DFT results

| Crystal | Space group | Case | Method | Remark | Formation enthalpy [eV] |
|---|---|---|---|---|---|
| intermetallic RhAg₈ | I4/mmm | neutral vacancy on the silver sublattice (next to 11 Ag and 1 Rh), in the rhodium-rich limit, using a cell of 27 atoms | DFT (r2SCAN) | - | 1.12 |
| TiIr2In | P4/mmm | neutral Ti vacancy, 32-atom cell, from the pure elements | SevenNet-l3i5 (machine-learned potential) | - | 3.45 |
| Ge1 Hf1 O8 Si2 | Immm | neutral silicon-on-hafnium antisite defect, relative to the pure elements, supercell of 48 atoms | DFT (r2SCAN) | doubtful | 1.91 |
| Mg1 S3 Te3 Zn5 | P3m1 | neutral zinc-on-tellurium antisite defect (site 1 of 3), relative to the pure elements, supercell of 36 atoms | DFT (LDA) | doubtful: it includes the strain energy of another functional's geometry | 3.53 |
| lead tin sulfide (Pb₅SnS₆) | C2/m | neutral sulfur-on-lead antisite defect (site 1 of 3), relative to the pure elements, supercell of 36 atoms | r²SCAN+rVV10+SOC | doubtful: it includes the strain energy of another functional's geometry | 1.46 |
| scandium hafnium nitride (ScHfN) | P3m1 | neutral vacancy on the hafnium sublattice, relative to the pure elements, supercell of 27 atoms | r²SCAN-L | doubtful: it includes the strain energy of another functional's geometry | 3.17 |
| intermetallic LaAu₄ZnAl₂ | R-3m | neutral aluminum-on-gold antisite defect (4-fold site), relative to the pure elements, supercell of 32 atoms | PET-MAD-S 1.6 (machine-learned potential) | - | 0.82 |
| Ba2Pd4SnSb3 | P-4m2 | neutral Ba vacancy, 30-atom cell, from the pure elements | DFT (r2SCAN) | - | 4.00 |